Formula & System & Method & Remark & Result \\
\hline
OSG (SiCOH) with one methyl group per Si atom (modeled as Si22C22O33H66) & reaction Si-CH3 + HBr → Si-Br + CH4 of one molecule with one Si-CH3 bond, bond length 1.84 Å at one typical site, attacked Si: O 1.62, 1.63, 1.63 Å, C 1.84 Å, leaving C neighbours 3 H and 1 Si, angles with the bond 111°, 111°, 111° & rev-vdW-DF2 on r2SCAN+rVV10 geometries & the same calculation in r2SCAN+rVV10 missed its lab check on reaction energies; the glass is a bond-switching model & reaction energy ΔE (from the isolated molecule and bare glass, byproduct released as gas, negative if favorable) -0.96 eV \\
the reaction Al(CH3)2ClI* → Al(CH3)ClI* + CH3* on Al-terminated D023-ZrAl3(110) & - & rev-vdW-DF2 & this method puts whole depositions too far uphill & reaction energy for separately adsorbed reactants and products -0.44 eV \\
otherwise H-terminated Si(001)-(2×1) with nonrebonded SB steps & reaction BH2* + H* → BH* + H2(g) (elimination from an adsorbed fragment; the group's H leaves with the other site's H) at two neighbouring atoms of a step's edge (Si-BH2 and Si-H), 4.73 nm² slab cell & rev-vdW-DF2//r2SCAN+rVV10 & not checked against measurements & ΔE_rxn (separated products, best site found) 1.40 eV \\
the reaction Ti(N(CH3)2)3Cp(NH)* → Ti(HN(CH3)2)(N(CH3)2)2CpN* on N/Ti-terminated TiN(100) & - & r2SCAN+rVV10//rev-vdW-DF2 & this method puts whole depositions too far uphill & reaction energy for separately adsorbed reactants and products 0.22 eV \\
reaction CpH* → (Cp)* + H* on Al/Cu-terminated θ-CuAl2(101) & - & rev-vdW-DF2 & not checked against measurements & reaction energy for separately adsorbed reactants and products -0.37 eV \\
AlH2F(ads) → AlH2(ads) + F(ads) on RuAl(110) with mixed Al/Ru termination & - & rev-vdW-DF2 & this method puts whole depositions too far uphill & reaction energy for separately adsorbed reactants and products 1.52 eV \\
reaction MoCl4* + SiH3* → MoCl3* + SiH3Cl* on tetragonal MoSi2(110) with a mixed Mo/Si termination & - & optB88-vdW//rev-vdW-DF2 & this method puts whole depositions too far uphill & reaction energy for separately adsorbed reactants and products 0.48 eV \\
β-ZrF4(100) with one added ZrF4 unit & ligand transfer F* + AlCl(CH3)2 → CH3* + AlFCl(CH3), which hands CH3 to the added Zr atom (originally bonded to 6 F), 1.54 nm² cell & RPBE//r2SCAN+rVV10 & not checked against measurements; a surface atom is also pulled from its site & E(adsorbed products) − E(separated reactants) -0.43 eV \\
borophosphosilicate glass with three B and two P to 14 Si (modelled as Si28B6P4O75) & reaction Si-O + CH3OH → Si-OCH3 + H-O of one molecule with one Si-O bond, at one 1.6 Å bond picked as typical, with the attacked Si bonded to 4 O, and the leaving O to 2 Si at an angle of 138° to the bond & rev-vdW-DF2 on r2SCAN+rVV10 geometries & the same calculation in r2SCAN+rVV10 missed its lab check on reaction energies; the glass is a bond-switching model & energy of the product minus that of the free molecule plus the empty glass 0.49 eV \\
H-Ge(111) surface with each top Ge atom singly terminated & etch step (*Ge)Ge(OH)3 + HF(g) → *GeH + GeF(OH)3(g) (HF breaking the last Ge-Ge back bond; once the site has reacted with 2 H2O), periodic slab with a lateral area of 1.25 nm² & rev-vdW-DF2//r2SCAN+rVV10 & not checked against measurements; may include the relief of strain in an etched pit & energy of reaction for infinitely separated reactants and products -0.12 eV; final-state energy relative to the separated reactants (products still adsorbed) -0.56 eV; energy required to desorb the volatile reaction product 0.43 eV \\
splitting of chemisorbed SiClI3 into adsorbed SiClI2 and an iodine adatom on Si-terminated Mo5Si3(110) & - & RPBE//rev-vdW-DF2 & not checked against measurements & reaction energy for separately adsorbed reactants and products -0.34 eV \\
reaction Rh(EtCp)(cod)* → Rh(EtCp)* + cod* on Rh(211) & cod: 1,5-cyclooctadiene & optB88-vdW//rev-vdW-DF2 & this method puts whole depositions too far uphill; an adsorbate's ring lies on the surface, and has nearly left its metal & reaction energy for separately adsorbed reactants and products -1.68 eV \\
H-transfer step from adsorbed Pt(CH3) to the Pt(111) surface, Pt(CH3)* → Pt(CH2)* + H* & - & rev-vdW-DF2 & this method puts whole depositions too far uphill & reaction energy for separately adsorbed reactants and products 0.04 eV \\
fluorinated bixbyite Y2O3(111), with 3.1 bridging F per nm² & etch step *YF2 + *O + HF(g) + HF(g) → *YF2-F + *O-H + HF(g) (HF splitting its H-F bond over YF2 and O, with a second HF as the proton's relay), 1.94 nm² cell & r2SCAN+rVV10 & not checked against measurements & energy of reaction for infinitely separated reactants and products -1.66 eV; energy of the separated products relative to the separated reactants for the best site found -1.77 eV \\
the reaction N2O* → N2* + O* on Ru(0001) precovered with 1.3 cod per nm² & 1.59 nm² cell, cod: 1,5-cyclooctadiene & rev-vdW-DF2 & not checked against measurements & reaction energy for separately adsorbed reactants and products -2.63 eV \\
non-crystalline Si2N2O with functional groups at areal densities of 1.7 nm⁻² (NH2), 3.4 nm⁻² (OH) and 3.4 nm⁻² (NH) & etch step (*NH)2(*O)SiF + H2O(g) → (*NH)2SiF(OH) + *OH (H2O breaking the Si-O back bond), 1.18 nm² cell, at the silicon atom that initially has bonds of 1.59 Å to fluorine, 1.64 Å to oxygen and 1.69 and 1.71 Å to nitrogen and loses the 1.64 Å bond & HSE06-D3(BJ)//r2SCAN+rVV10 & not checked against measurements; its edge-sharing tetrahedra may be unusually reactive; one patch of a glass that a learned potential made; one site of one small amorphous model; the surface is metastable, as it has a lower form & reaction energy from separated reactants to product -0.50 eV \\